First-principles data

LuGa₂AlO₆ (R3, #146)
functional: GGA-PBEsol
volume per atom: 10.3 Å³ per atom

Ga₂AlAs₂Sb (Cm, #8)
functional: GGA-PBE
minimum first-shell coordination distance d_min of Ga: 2.496 Å
longest Ga–neighbour distance in the first coordination sphere: 2.673 Å